Computed values

Formula & Case & Functional & Remark & Average Bader charge on the bonded Si neighbours prior to recoil [e] \\
\hline
initially clean asymmetric-dimer Si(100)-p(2×2) with Br added to a coverage of 8.5 × 10¹⁴ atoms/cm² & recoil ejection of Br from the surface, momentum imparted along the outward normal to the topmost atom, Br, held to the surface by 1 Br-Si bond, 1.18 nm² surface cell at 0 K & r²SCAN & Bader's method divides the host's own bonds unreliably & 1.78 \\